DFT results

Compound; Space group; Theory; Volume per atom [Å³ per atom]
Li2La2Si3O10; #139; r2SCAN; 10.4